(201) CoInGe surface (Pnma, no. 62) by r2SCAN meta-GGA => surface energy 0.9 J/m2
(110) AuGa surface (Pnma, no. 62) by r2SCAN meta-GGA => surface energy 0.8 J/m2
(100) ScMo2O6 surface (P42/mnm, no. 136) by r2SCAN meta-GGA => surface energy 1.2 J/m2
(211) β-Ti3Au surface (Pm-3n, no. 223) by DFT (PBEsol) => surface energy 2.3 J/m2
(111) L21 Co2TaGa surface by r2SCAN meta-GGA => surface energy 2.8 J/m2
(110) Ag4(SO4)Te surface (P213, no. 198) by r2SCAN meta-GGA => surface energy 0.5 J/m2
(112) Sr4Nb4O11 surface (P4/mmm, no. 123) by r2SCAN meta-GGA => surface energy 1.1 J/m2
(112) AgGa(SeO4)2 surface (C2/m, no. 12) by r2SCAN+rVV10 => surface energy 0.5 J/m2
(10-17) O3-NaScO2 surface (R-3m, no. 166) by r2SCAN meta-GGA => surface energy 1.0 J/m2
NdOsI (P-3m1), (0001) surface by r2SCAN+rVV10 => surface energy 0.1 J/m2
(100) Ca2Cu2Si surface (C2/c, no. 15) by r2SCAN meta-GGA => surface energy 0.9 J/m2
(10-11) Ba3P2S8 surface (P-3m1, no. 164) by r2SCAN meta-GGA => surface energy 0.3 J/m2